DFT results

amorphous In-Zn oxide (In:Zn = 1:1), Zn atom (bonded to 4 O at 1.90 to 2.09 Å), defect-free, quenched sample 4; DFT (r2SCAN) (remark: such values missed their lab check; a learned potential made the glass); quadrupole coupling C_Q of ⁶⁷Zn: -24.1 MHz; field-gradient asymmetry η: 0.44
a-InGaZnO4 (cooling rate 3 K/ps), Zn atom (bonded to 5 O; to 4 O without the defect; 2.59 Å from the defect) at interstitial H (charge -1; as a hydroxyl; nearest metals Ga at 2.4 Å, Zn at 2.6 Å, Ga at 2.6 Å, In at 2.7 Å and In at 2.9 Å); HSE06 on r²SCAN geometries (remark: such values missed their lab check; a learned potential made the glass; metals trap two of the electrons, and in HSE06 such forms are almost never as stable as charge +1; includes a lasting rearrangement of the glass); quadrupole coupling C_Q of ⁶⁷Zn: 25.5 MHz
non-crystalline In–Ga–Zn oxide with [In]:[Ga]:[Zn] = 4:2:3, Zn atom (bonded to 5 O; 3.65 Å from the defect) at interstitial H (charge -1; as H on metal; nearest metals In at 1.8 Å, Zn at 1.8 Å, Ga at 2.8 Å, In at 2.9 Å and Zn at 3.0 Å); HSE06 on r²SCAN geometries (remark: such values missed their lab check; a learned potential made the glass; usually not the lowest form at this charge); quadrupole coupling C_Q of ⁶⁷Zn: -24.5 MHz
non-crystalline In–Ga–Zn oxide with [In]:[Ga]:[Zn] = 2:1:1, Zn atom (bonded to 4 O; 3.52 Å from the defect) at an O vacancy (charge +2; the missing O was bonded to 2 In, 1 Ga and 1 Zn; nearest metals In at 2.1 Å, Zn at 2.4 Å, Ga at 2.4 Å, In at 2.7 Å and In at 3.5 Å); DFT (r2SCAN) (remark: such values missed their lab check; a learned potential made the glass; the structure isn't a minimum in HSE06); quadrupole coupling C_Q of ⁶⁷Zn: -20.9 MHz; field-gradient asymmetry η: 0.43
gallium zinc oxide (amorphous, 1 Ga per 1 Zn), Zn atom (bonded to 4 O; 3.70 Å from the defect) at an O vacancy holding one H (charge -1; as H on metal; the missing O was bonded to 3 Ga; nearest metals Ga at 1.8 Å, Ga at 1.9 Å, Ga at 2.3 Å, Zn at 3.1 Å and Zn at 3.2 Å); DFT (r2SCAN) (remark: such values missed their lab check; a learned potential made the glass; metals trap two of the electrons, and in HSE06 such forms are almost never as stable as charge +1); quadrupole coupling C_Q of ⁶⁷Zn: 22.2 MHz; field-gradient asymmetry η: 0.77
non-crystalline In–Ga–Zn oxide with [In]:[Ga]:[Zn] = 1:1:2, Zn atom (bonded to 4 O; 3.34 Å from the defect) at an O vacancy (charge +2; the missing O was bonded to 2 In and 2 Zn; nearest metals Zn at 2.1 Å, In at 2.1 Å, In at 2.5 Å, Zn at 2.7 Å and Zn at 3.3 Å); DFT (r2SCAN) (remark: such values missed their lab check; a learned potential made the glass); quadrupole coupling C_Q of ⁶⁷Zn: -25.9 MHz; field-gradient asymmetry η: 0.44
amorphous In-Zn oxide (In:Zn = 1:3), Zn atom (bonded to 4 O at 1.94 to 2.07 Å), defect-free, quenched sample 4; LAK on r²SCAN geometries (remark: such values missed their lab check; a learned potential made the glass; the sign means little, as η is near 1); quadrupole coupling C_Q of ⁶⁷Zn: -12.7 MHz
non-crystalline In–Ga–Zn oxide with [In]:[Ga]:[Zn] = 1:1:4, Zn atom (bonded to 4 O; 2.65 Å from the defect) at interstitial H (charge -1; as a hydroxyl; nearest metals Ga at 2.5 Å, Zn at 2.7 Å, In at 2.8 Å, Ga at 3.4 Å and Zn at 3.6 Å); DFT (r2SCAN) (remark: such values missed their lab check; a learned potential made the glass; metals trap two of the electrons, and in HSE06 such forms are almost never as stable as charge +1; includes a lasting rearrangement of the glass); quadrupole coupling C_Q of ⁶⁷Zn: 31.2 MHz; field-gradient asymmetry η: 0.78